Computed values

Calculations on the Hf-Hf pair (Hf(Al)–Hf(Al)) in theta-aluminium oxide (charge +1, spin 1/2, on the Al site with 6 O at a mean 1.93 Å and the Al site with 6 O at a mean 1.93 Å, about Cs symmetry, nucleus: Al with 4 O at 1.74 to 1.78 Å, 3.28 Å from the atom with the most spin, mean of 2 alike) with PBEsol on HSE06 geometries (remark: the isotropic part lacks core polarization) yield a ²⁷Al Fermi contact coupling A_iso of 7.85 MHz and an axial part b of the aluminum-27 hyperfine interaction (A∥ = A_iso + 2b) of 0.68 MHz.
Calculations on C on N's site next to C on N's site in wurtzite AlN in P63mc (charge -1, spin 1/2, about Cs symmetry, nucleus: Al with 3 N at 1.90 to 1.91 Å and 1 C at 1.96 Å, 4.71 Å from the atom with the most spin) with DD-PBE0 on HSE06 geometries (remark: the isotropic part lacks core polarization) yield a ²⁷Al Fermi contact coupling A_iso of 66.4 MHz and an axial part b of the aluminum-27 hyperfine interaction (A∥ = A_iso + 2b) of 10.3 MHz.